Formula & Symmetry & Theory & Remark & Highest-frequency Γ mode without LO–TO splitting [1/cm] \\
\hline
Ru2RhAl3 & P4/mmm & PET-OMat-S (machine-learned potential) & without LO-TO splitting & 346 \\
Sr2PdGe & Amm2 & PBEsol & without LO-TO splitting & 215 \\